Calculated properties

1. Ca2GaSn in Amm2: r2SCAN formation energy per atom -0.68 eV atom⁻¹
2. Mg30CdZnO32 in P4/mmm: r2SCAN VB1–VB2 splitting 0.10 eV
3. ScPd5B in P4/mmm: r2SCAN reflectance at 450 nm 58 %, reflectance at 550 nm 50 %, reflectance at 633 nm 47 %, reflectance at 650 nm 48 %
4. UV2O6 in P-31m: r²SCAN+U cell volume per atom 11.4 Å³/atom
5. Sr2RhPt3Bi4 in P-4m2: r²SCAN+rVV10 reflectance at 450 nm 38 %, reflectance at 550 nm 46 %, reflectance at 633 nm 49 %, reflectance at 650 nm 50 %
6. C14H28CoN2O16P4 in P-1: r²SCAN+rVV10 site-averaged Co spin moment (incl. induced contributions) 3 μ_B
7. MoPd2Au in P4/mmm: r2SCAN Bader partial charge averaged over Mo sites 0.76 e, Bader partial charge averaged over Pd sites -0.30 e, Bader partial charge averaged over Au sites -0.16 e
8. ScFeC2 in P4/nmm: r2SCAN (remark: metallic, and in good metals electrons carry most of the heat) B/G ratio 1.80, longitudinal sound velocity 7.82 km/s, transverse sound velocity 4.42 km/s, vm 4.91 km/s, Debye temperature 671 K, theoretical minimum κL 1.9 W/(m K)